Calculated properties

CsRbK4Cl6 in C2/m by DFT (LDA) -> electron band mass 0.41 m_e
C17H15NO4 in P1 by r2SCAN+D3(BJ) -> electron band mass 4.52 m_e
Sr2MgH6 in P-3m1 by DFT-r2SCAN (remark: doubtful) -> electron band mass 0.42 m_e
W3MoSe6Te2 in Pmm2, +2.25% shear deformation between [010] and [001] by rev-vdW-DF2 -> electron band mass 0.66 m_e
palmierite-type Sr3V2O8, uniaxial strain ε = -1.5% along [1-100] by DFT-PBEsol (remark: doubtful) -> electron band mass 1.98 m_e
C6H6BFO2 in P21/c, (010) biaxial strain, ε = -1% by rVV10 -> electron band mass 2.69 m_e
SiC in P3m1, (11-20) biaxial strain, ε = +1% by GFN1-xTB (tight binding) (remark: doubtful) -> electron band mass 0.61 m_e; vs experiment: unstrained SiC (phase not stated): electron mass 0.6 m_e
Ti3Pt2NiSi3 in Cc by DFT-PBEsol (remark: doubtful) -> electron band mass 1.44 m_e